[r²SCAN on r²SCAN+rVV10 geometries] SiO2 (amorphous, Si-CH3 coverage 4.1 nm⁻²), reacted ZrCl4 (split into Cl3Zr (on O) and Cl (on Si)), coverage 0.69 per nm² (remark: one small patch, and a learned potential made the glass; other products may be lower): vacuum level with the adsorbate relative to that of the adsorbate-free surface = 0.65 eV